First-principles data

compound, space group, case, functional, remark, result
o-HfO2, Pca2_1, vacancy–Ti complex (V_Hf–Ti_Hf), HSE06 hybrid DFT, Ti_Hf–v_Hf can rearrange into a lower defect, net magnetic moment of the defect with charge -2 0 μ_B
monoclinic ZrO2, P21/c, Hf on Zr's site next to a vacancy of Zr, HSE06 hybrid DFT, the host may rearrange around Hf_Zr–v_Zr(0); Hf_Zr–v_Zr can rearrange into a lower defect, net magnetic moment of the defect with charge 0 0 μ_B
α-quartz SiO2, -, H–B complex (H_i–B_Si), HSE06 hybrid DFT, -, net magnetic moment of the defect with charge +1 1 μ_B; net magnetic moment of the defect with charge 0 0 μ_B
c-Si, -, C–Te complex (C_i–Te_Si), HSE06 hybrid DFT, the host may rearrange around Te_Si–C_i(0), net magnetic moment of the defect with charge 0 0 μ_B
2H-AlN, -, vacancy–S complex (V_Al–S_N), HSE06 hybrid DFT, S_N–v_Al can rearrange into a lower defect; another spin is within 0.1 eV, net magnetic moment of the defect with charge +1 3 μ_B
hexagonal La2O3, P-3m1, Ge on La's site next to Zr on La's site, HSE06 hybrid DFT, Ge_La–Zr_La(0) has rearranged away from the named sites; the host may rearrange around Ge_La–Zr_La(0), net magnetic moment of the defect with charge 0 0 μ_B
HfZrO4, Pc, "La on Hf's site next to La on Hf's site, an ordered alloy", HSE06 hybrid DFT, the host may rearrange around La_Hf–La_Hf(0); La_Hf–La_Hf can rearrange into a lower defect, net magnetic moment of the defect with charge 0 0 μ_B
InGaZnO4, P2/m, "W on In's site next to interstitial H, an ordered alloy", HSE06 hybrid DFT, W_In–H_i(+4) may not be converged, net magnetic moment of the defect with charge +4 0 μ_B
MgO, Fm-3m, Ti on Mg's site next to a vacancy of Mg, HSE06 hybrid DFT, -, net magnetic moment of the defect with charge +2 2 μ_B; net magnetic moment of the defect with charge +1 1 μ_B; net magnetic moment of the defect with charge 0 0 μ_B; net magnetic moment of the defect with charge -1 1 μ_B; net magnetic moment of the defect with charge -2 2 μ_B
α-quartz GeO2, -, H–vacancy complex (H_i–V_Ge), HSE06 hybrid DFT, v_Ge–H_i can rearrange into a lower defect, net magnetic moment of the defect with charge 0 1 μ_B; net magnetic moment of the defect with charge -1 0 μ_B
alpha-Al2O3, -, Zr–Ge complex (Zr_Al–Ge_Al), HSE06 hybrid DFT, some electrons of Ge_Al–Zr_Al(-4) may be the host's own; Ge_Al–Zr_Al(-4) may not be converged; the host may rearrange around Ge_Al–Zr_Al(-4), net magnetic moment of the defect with charge -4 0 μ_B
wurtzite GaN, P63mc, Be on Ga's site next to a vacancy of Ga, HSE06 hybrid DFT, Be_Ga–v_Ga can rearrange into a lower defect; another spin is within 0.1 eV, net magnetic moment of the defect with charge -1 3 μ_B
diamond (C), -, C–Sn complex (C_i–Sn_C), HSE06 hybrid DFT, Sn_C–C_i(-2) may not be converged, net magnetic moment of the defect with charge -2 0 μ_B
wurtzite ZnO, -, H–vacancy complex (H_i–V_O), HSE06 hybrid DFT, -, net magnetic moment of the defect with charge +3 0 μ_B
4H-SiC, -, O–C complex (O_i–C_Si), HSE06 hybrid DFT, C_Si–O_i can rearrange into a lower defect, net magnetic moment of the defect with charge 0 0 μ_B
zircon (ZrSiO4), -, La–Al complex (La_Zr–Al_Si), HSE06 hybrid DFT, the host may rearrange around Al_Si–La_Zr(+1), net magnetic moment of the defect with charge +1 1 μ_B